Simulation summary

| formula | space group | theory | formation energy from the elements [eV/atom] |
|---|---|---|---|
| ordered Ba0.5Ca0.5HfO3 | P4/mmm | DFT-PBEsol | -3.43 |